First-principles data

Formula, Symmetry, System, Method, Result
Bi2Ru2O7, Fd-3m, +0.5% biaxial strain in the (001) plane, LDA, density 9.171 g/cc; average nearest-neighbour interatomic distance 2.034 Å; shortest bond length from Bi to its first coordination sphere 2.208 Å; longest Bi–X distance (X = first-shell neighbor) 2.208 Å
cubic Cs₂SnF₆, Fm3̄m, -, r2SCAN, density 4.298 g/cc; average nearest-neighbour interatomic distance 2.259 Å; unit cell dimension a 9.167 Å; mean bond length between the Sn site and its 6 nearest neighbours 1.974 Å
cubic Ag₂SeBr₆, Fm3̄m, -, r2SCAN, density 5.031 g/cc; average nearest-neighbour interatomic distance 2.769 Å; unit cell dimension a 10.07 Å; mean bond length between the Ag site and its 12 nearest neighbours 3.561 Å
hexagonal Mn₂AsP₂, P6₃/mmc, -, rev-vdW-DF2, density 6.345 g/cc; average nearest-neighbour interatomic distance 2.299 Å; unit cell dimension a 2.976 Å; c-axis length 16.84 Å; mean bond length between the As site and its 6 nearest neighbours 2.458 Å